DFT results

DFT (r2SCAN) run on cubic AlAs, Cr incorporated on the Al sublattice, energetically preferred configuration in each charge state (remark: not checked against measurements) finished: trace of the relaxation volume tensor for q = +1, EF at the VBM = -0.8 Å^3, charge-state +1 relaxation volume, Fermi level pinned to the conduction band edge = -3.9 Å^3, sensitivity of the defect formation energy to biaxial tensile strain in the (001) plane, charge state +1, electron chemical potential at the VBM = 4 meV/%, dE_f/dε (uniaxial stress ∥ [110], tensile ε > 0, q = +1, EF = E_VBM) = 2 meV/%
rev-vdW-DF2 run on clean Nb(110) single-crystal surface, ordered monolayer of the thiol C4H10S (R-SH → RS* + ½ H2, R = butyl), grafting density 5.21 molecules/nm², 2 per simulation cell (remark: not checked against measurements) finished: average reaction energy per adsorbate (uncoated surface and gas as reference, negative = favourable) = -2.82 eV, energy change per unit area on reaction of the gas with the uncoated surface (negative if energy is released) = -14.7 eV/nm², work function Φ of the uncoated substrate = 4.71 eV
RPBE//r2SCAN+rVV10 run on hydroxylated anatase TiO₂(001) surface with a terminal OH density of 4.7 nm⁻², reaction O-H* + SiH2Cl2 → O-SiH2Cl* + HCl (first ligand exchange), lateral cell area of 1.28 nm² (remark: r2SCAN+rVV10 missed its lab check on barriers; other bonds change too; the saddle covers only part of the step) finished: TS energy vs. separated reactants = 0.85 eV, Ea,overall incl. desorption (largest energy increase from any state to a later one) = 0.85 eV
rev-vdW-DF2 run on the reaction SiH4* → SiH3* + H* on Si-terminated NbSi2(10-12) precovered with 16.9 Nb per nm², 1.53 nm² cell (remark: this method missed its lab check on clean surfaces' barriers; the surface itself rearranges; counts from the reactant's rearranged layer; the layer is metastable) finished: transition-state energy referenced to the vapor-phase reactant = -2.31 eV
harmonic transition-state theory on r2SCAN+rVV10//rev-vdW-DF2 run on dissociation of adsorbed BH₂OC(CH₃)(CHC(CH₃)(O)) into acac* and BH₂* on Ni(111), acac: acetylacetonate (remark: the same calculation in rev-vdW-DF2 missed its lab check on barriers; a lower, chelated state may have been missed) finished: log₁₀ of the forward rate constant kf (s⁻¹) at 200 °C = 4.7, log₁₀ of the forward rate constant kf (s⁻¹) at 300 °C = 6.2, log₁₀ of the forward rate constant kf (s⁻¹) at 400 °C = 7.3
DFT (r2SCAN) run on amorphous Ga-Zn-O with Ga:Zn = 1:2, O atom (bonded to 2 Ga and 1 Zn; 3.43 Å from the defect) at an O vacancy holding two H (charge +2; as one H on metal and a hydroxyl; the missing O was bonded to 4 Zn; nearest metals Zn at 1.8 Å, Zn at 1.9 Å, Zn at 2.1 Å, Zn at 2.4 Å and Zn at 3.4 Å) (remark: not checked against measurements; a learned potential made the glass; without the cell's charged background, about 0.2 eV higher per unit of positive charge; with the core hole its sign may differ) finished: initial-state O 1s core-level binding energy shift relative to the O average in the defect-free film = -0.06 eV, ΔEB(O 1s, initial state) with respect to the same site in the defect-free cell = -0.10 eV
B3LYP-D4/C-PCM run on first transition state in the aqueous cleavage of the Si-H bond of Si(OH)3-H by NH2O⁻, 3 further explicit waters, etchant at 1 mol/L, associative path; at this point: Si-O forms finished: d(Si–H) for the bond to the leaving group = 1.470 Å, imaginary frequency magnitude = 118 cm^-1, length of the forming Si–O bond = 2.407 Å, angle between the forming bond and the leaving-group bond = 78 degrees
r2SCAN ΔSCF on r2SCAN+rVV10 geometries run on bare Ge(100), with buckled dimers (p(2×2)), Cl atom (in Cl2P; bonded to P; one of 2 alike) of reacted PCl3 (split into Cl2P (on Ge) and Cl (on Ge)), coverage 0.78 per nm² (remark: not checked against measurements; other products may be lower; less sure, as electrons probably drifted into a level that the hole pulls down) finished: Cl 2p3/2 core-level shift (CLS) from the line of Cl bound to P in gas-phase PCl₃ = -2.19 eV, Cl 2p3/2 core-level shift minus its initial-state part, relative to Cl bonded to P in gas-phase PCl₃ = -2.06 eV